[r²SCAN+rVV10] MoPt₆Pd [#123], substitutional Cu on the Pt site (next to 4 Pd and 8 Pt), 1 of 24 replaced: density of states within about 0.4 eV of the Fermi energy = 0.931 states/eV per atom
[r²SCAN+SOC] Pd₃Au₄ [#71]: density of states within about 0.4 eV of the Fermi energy = 0.635 states/eV per atom
[PBEsol] CaMg₆In₄ [#187]: density of states within about 0.4 eV of the Fermi energy = 0.374 states/eV per atom
[PBEsol] Al₁₂CoNi₂ [#12]: density of states within about 0.4 eV of the Fermi energy = 0.380 states/eV per atom
[HISS] ZrTa₅Ru₆ [#10]: calculated bandgap energy = 0.0 eV
[PBEsol] KAuS₃ (001) [#15], d_slab = 13.8 Å: surface energy = 0.1 J m⁻²
[TM] KNaPH (112̄0) [#156], d_slab = 9.9 Å: electron affinity χ = 2.2 eV
[SCAN] WTi₂Si₂C₅ [#160]: ΔH_f = 0.0 eV/atom
[r²SCAN] ordered Ba₀.₅Ca₀.₅N₂ [#5], neutral Ca vacancy defect, 24-atom simulation cell, with respect to the elemental phases: formation energy = 3.0 eV
[PET-MAD-S 1.6 (machine-learned potential)] ordered Ga₀.₈Al₀.₂As₀.₂Sb₀.₈ [#160]: polycrystalline shear modulus in the Voigt-Reuss-Hill approximation = 31.01 GPa, E_VRH = 77.64 GPa, elastic stiffness c11 = 97.84 GPa, elastic stiffness c12 = 31.43 GPa, elastic stiffness c13 = 25.28 GPa, elastic stiffness c33 = 109.6 GPa
[LDA] FeSi-type ruthenium monosilicide, substitutional Pt on the Si site, 1 of 16 replaced (remark: doubtful: it includes the strain energy of another functional's geometry): ΔE_sub = 3.0 eV
[PBEsol] Mg₃Ga₂Al, (010)-oriented slab, ~7 Å slab cut parallel to {001} of the tetragonal parent structure, with Cd occupying the outermost Mg sites: nearest-neighbor distance averaged over all atoms = 2.814 Å, thickness excluding van der Waals radii = 4.662 Å, nearest-neighbor distance between a substituted site and the rest of the film = 2.808 Å
[r²SCAN] CoNi₃Al₄ [#123], substitutional Fe on the Co site, 1 of 8 replaced: unit-cell edge length a = 5.690 Å, c = 2.894 Å, average distance from the dopant site to its 8 nearest neighbors = 2.460 Å, volumetric strain based on volume per atom = 0.042 %
[HISS] CaZnO₂ (101̄0) [#152], d_slab = 6.3 Å: electron affinity χ = 1.8 eV
[HSE06] Sr2LaInTe4 [P2/m], neutral La-on-Sr antisite (site 1 of 2), 32-atom cell, from the pure elements (remark: doubtful: it includes the strain energy of another functional's geometry): formation energy = 0.0 eV
[r²SCAN] In6GaPAs6 [Imm2], neutral Ga-on-As antisite (site 4 of 6), 28-atom cell, from the pure elements: formation energy = 2.1 eV
[r²SCAN] CuSn₂GaO₄ (100) [#12], d_slab = 5.6 Å: ionisation energy = 4.6 eV
[PBEsol] CrAg8 [I4/mmm], (001) surface, 6.1 Å film: magnetic moment = 0.5 μB/atom
[HSE06] Pt₂Te₃ [#12], substitutional Zn on the Pt site (next to 6 Te), 1 of 12 replaced: ΔE_sub = 1.3 eV
[r²SCAN+rVV10] alpha-BaZrP₂O₈, substitutional S on the O site (site 2 of 3), 1 of 32 replaced: calculated maximum bandgap in the neighbourhood of the Fermi energy = 4.199 eV, calculated energy gap between occupied and unoccupied states = 4.199 eV
[rVV10] ordered Ta₀.₅Nb₀.₅WS₄ [#156], neutral Li in an interstitial position, 36-atom simulation cell, with respect to the elemental phases: formation energy = -1.1 eV
[PBEsol] Hf5Mo5Ge6 [P321], Si substituting for Ge (next to 2 Ge, 5 Hf and 4 Mo), 1 in 12: ΔE_sub = -0.4 eV
[r²SCAN] Cs₃ReO₄ (100) [#121], d_slab = 13.4 Å: ionisation energy = 2.9 eV
[DD-RSH-CAM] CaAg₂SnS₄ [#121], neutral native Ca interstitial, 32-atom supercell: calculated maximum bandgap in the neighbourhood of the Fermi energy = 2.108 eV, calculated energy gap between occupied and unoccupied states = 2.108 eV
[r²SCAN] MoRh₂ (100) [#62], d_slab = 4.7 Å: surface energy = 2.6 J m⁻²
[r²SCAN+rVV10] Rb₃FeO₃ [#12], substitutional N on the O site (5-fold site), 1 of 12 replaced: calculated energy gap between occupied and unoccupied states = 0.531 eV
[r²SCAN] Sc₃In₂Te₆ (110) [#12], d_slab = 11.9 Å: nearest-neighbor distance averaged over all atoms = 2.880 Å, vertical distance between the film's topmost and bottommost nuclei = 11.25 Å, shortest nearest-neighbor distance = 2.776 Å
[r²SCAN] TiMoSi [Pnma]: unit-cell edge length a = 6.729 Å, cell length b = 3.349 Å, c = 8.056 Å, volumetric mass density = 6.290 g/cm^3, nearest-neighbor distance averaged over all atoms = 2.517 Å, shortest nearest-neighbor distance = 2.468 Å
[LDA] ordered Cd₀.₇₅Hg₀.₂₅Se [#31], substitutional Ga on the Hg site, 1 of 4 replaced (remark: doubtful: it includes the strain energy of another functional's geometry): ΔE_sub = 0.0 eV
[r²SCAN] HfGaS [P4/nmm], neutral S interstitial, 48-atom cell: density of states within about 0.4 eV of the Fermi energy = 0.241 states/eV per atom
[PBEsol] Mo₃Co₂NiSi₃ (112̄0) [#156], d_slab = 3.8 Å: magnetic moment = 0.1 μB/atom
[r²SCAN] BaPt₂AsSb (100) [#11], d_slab = 9.4 Å: density of states within about 0.2 eV of the Fermi energy = 0.410 states/eV per atom